Simulation summary

Q: What does r²SCAN+rVV10 give for C22H18F4I2N2S2 in P-1?
A: The electron density of states mass is 5.0 m_e, the effective density of conduction states at 300 K is 2.8e+20 per cm³, the distance to the next conduction band is 0.26 eV, the hole mass is 3.7 m_e, the hole density of states mass is 6.0 m_e and the effective density of valence states at 300 K is 3.7e+20 per cm³.

Task: estimate the r²SCAN result for hexagonal AuAgLa2Ge2 in No. 187.
Answer: field gradient Vzz (La) -0.21 ×10²¹ V/m², field gradient's asymmetry (La) 0.00, quadrupole coupling size (La) 1.05 MHz, highest NQR line (La) 0.226 MHz, field gradient Vzz (Ag) 19.8 ×10²¹ V/m² and field gradient's asymmetry (Ag) 0.00